Calculated properties

[r2SCAN+rVV10] α-cristobalite SiO2(101) with 4.9 single silanols per nm², band of the rock of CH3 bonded to C (mixed with the skeletal bend at O bonded to two Al and C; skeletal bend at Al bonded to C and three O; the 5th highest in wavenumber of 5 such; 3 modes per cell) at the reacting site after the step O-SiMe3* + [AlMe2(OiPr)]2 → O-Al2Me3(OiPr)2* + SiMe4 (earlier: SiMe3(NMe2) binds at O-H and loses NMe2 as HNMe2), 1.6 nm² cell (remark: not checked against measurements; the product may have lower forms; less sure, as it couples to atoms that were held): surface-normal component of the infrared intensity per cell = 19 km/mol